{"formula": "Mo2Ru3RhSi2", "sg": "I4mm", "xc": "MS-PBEl", "remark": "doubtful: the cell and its end members may not have kept one structure", "ΔH_mix relative to MoRu2Si (P4/mmm) and MoRh2Si (P4/mmm) [meV atom⁻¹]": -19.63}
{"formula": "Rh3RuMo2Si2", "sg": "I4mm", "xc": "r²SCAN+SOC", "remark": "doubtful: the cell and its end members may not have kept one structure", "ΔH_mix relative to MoRu2Si (P4/mmm) and MoRh2Si (P4/mmm) [meV atom⁻¹]": -19.92}